Calculated properties

Q: What does ωB97M-V//ωB97X-D3(BJ) give for gaseous TiI3?
A: The ground-state spin multiplicity (2S+1) is 2.

Task: estimate the ωB97M-V//ωB97X-D3(BJ) result for gaseous RuH3 (name: ruthenium trihydride).
Answer: multiplicity of the electronic ground state 2

Q: What does ωB97M-V//ωB97X-D3(BJ) give for gaseous MoHF2 (name: difluorohydridomolybdenum)?
A: The multiplicity of the electronic ground state is 4.

Q: What does ωB97M-V//ωB97X-D3(BJ) give for gaseous TiF(NH3)⁺ (cation of: amminefluorotitanium)?
A: The multiplicity of the electronic ground state is 3.